Simulation summary

With r2SCAN, we obtain for Sr2RuCuZn6 [C2/m] (+1% biaxial strain in the (001) plane) a volume per atom of 20.7 Å³/atom.